GaSb (F-43m) with Se on 3.12% of the Sb sites (5.5×10²⁰ cm⁻³) (periodic array of neutral dopants, at the undoped r2SCAN+rVV10 lattice, no spin-orbit coupling) was studied in TASK on r²SCAN geometries (remark: not checked against measurements; the sampled k-points may miss some valleys), where its Fermi level referenced to the CBM in the charged, jellium-compensated undoped cell with as many conduction electrons equals 0.540 eV. Within HSE06 on r²SCAN geometries, GaN (P63mc) with Zr on 6.25% of the Ga sites (2.7×10²¹ cm⁻³) (periodic array of neutral dopants, at the undoped r2SCAN lattice, no spin-orbit coupling) (remark: not checked against measurements; dopant states pin the Fermi level, so the carrier count is an estimate) is found to have a rigid-band EF − E_CBM of the pure host at equal electron concentration of 1.591 eV and an electronic density of states at EF from the undoped band structure, rigidly filled with the same number of conduction electrons of 2.6e+21 per eV per cm³. Within r²SCAN, Ce-doped α-Ga₂O₃ (space group R-3c), 1.56% Ce on the Ga sublattice, 6.5×10²⁰ cm⁻³ (neutral dopants on a regular lattice, r2SCAN cell of the dopant-free crystal, SOC off) (remark: not checked against measurements; dopant states pin the Fermi level, so the carrier count is an estimate) is found to have a rigid-band EF − E_CBM of the pure host at equal electron concentration of 0.394 eV and an electronic density of states at EF from the undoped band structure, rigidly filled with the same number of conduction electrons of 6.7e+20 per eV per cm³. Within LAK on r²SCAN geometries, Br-doped In₂O₃ (Ia-3, 4.8×10²⁰ cm⁻³, 1.04% of O sites substituted) (neutral dopants on a regular lattice, r2SCAN cell of the dopant-free crystal, SOC off) (remark: not checked against measurements) is found to have a rigid-band EF − E_CBM of the pure host at equal electron concentration of 0.813 eV and an electronic density of states at EF from the undoped band structure, rigidly filled with the same number of conduction electrons of 1.1e+21 per eV per cm³.